[RPBE on r2SCAN+rVV10 geometries] MFM capacitor at V = 0 (film: Pca21 Hf₀.₅Zr₀.₅O₂ (001), both electrodes: Mo (110)), 8 cation planes thick, ordered alloy, bcc Mo strained to fit the film, single domain, polarization counted from cubic fluorite, with Ge in place of all the outermost cations at its top interface, polarized away from the top interface (remark: not checked against measurements; an interface reacted; the film became distorted at an interface): shift of the top interface's electron barrier from the stoichiometric interface's = 1.06 eV
[PBEsol on r2SCAN+rVV10 geometries] short-circuited metal-insulator-metal stack (metal: Mo(110), insulator: wurtzite Al₀.₆₇Sc₀.₃₃N(0001)), 8 cation planes thick, ordered alloy with zigzag chains of the rarer cation, bcc Mo strained to fit the film, abrupt single-domain model, with 1/3 H added for each outermost cation at its top interface, polarized toward the top interface (remark: not checked against measurements): shift of the top interface's electron barrier from the stoichiometric interface's = -0.02 eV
[PBEsol on r2SCAN+rVV10 geometries] orthorhombic (Pca2_1) Hf₀.₅Zr₀.₅O₂(001) ferroelectric capacitor with N-terminated TiN(111) electrodes at zero bias, 8 cation planes thick, ordered alloy, rock-salt TiN strained to fit the film, abrupt single-domain model, polarization counted from cubic fluorite, with 1 O added for each outermost cation at its top interface, polarized away from the top interface (remark: not checked against measurements; an electrode reconstructed; sensitive to spin; an electrode reconstructed in the reference capacitor): shift of the top interface's electron barrier from the stoichiometric interface's = 0.96 eV
[TASK on r2SCAN+rVV10 geometries] MFM capacitor at V = 0 (film: Pca21 HfO₂ (001), both electrodes: Mo (110)), 8 cation planes thick, bcc Mo strained to fit the film, abrupt single-domain model, polarization counted from cubic fluorite, with 1 O added for each outermost cation at its top interface, polarized toward the top interface (remark: not checked against measurements): shift of the top interface's electron barrier from the stoichiometric interface's = -0.48 eV
[PBEsol on r2SCAN+rVV10 geometries] ferroelectric orthorhombic (Pca2_1) Hf₀.₅Zr₀.₅O₂(111) sandwiched between short-circuited Pt(111) electrodes, 6 cation planes thick, ordered alloy, fcc Pt strained to fit the film, abrupt single-domain model, polarization counted from cubic fluorite, with 1 O removed for each outermost cation at its top interface, polarized toward the top interface (remark: not checked against measurements; an electrode reconstructed; the film became polar in the plane at an interface; an electrode reconstructed in the reference capacitor): shift of the top interface's electron barrier from the stoichiometric interface's = -1.07 eV
[RPBE on r2SCAN+rVV10 geometries] short-circuited metal-insulator-metal stack (metal: Pt(111), insulator: wurtzite Al₀.₆₇Sc₀.₃₃N(0001)), 8 cation planes, zigzag-chain alloy, strained fcc platinum electrodes, atomically sharp interfaces, single domain, 1 ML Sc substituting all outermost film cations at the top interface, polarization pointing away from the top electrode (remark: not checked against measurements): shift of the top interface's electron barrier from the stoichiometric interface's = 0.39 eV
[LDA on r2SCAN+rVV10 geometries] MFM capacitor at V = 0 (film: Pca21 ZrO₂ (001), both electrodes: W (110)), N = 8 cation planes, bcc W electrodes strained to the film lattice, abrupt monodomain model, P from the cubic (Fm-3m) fluorite reference, top interface modified by −1/2 O and +1/2 F per outermost cation, P toward the top interface (remark: not checked against measurements): shift of the top interface's electron barrier from the stoichiometric interface's = -0.37 eV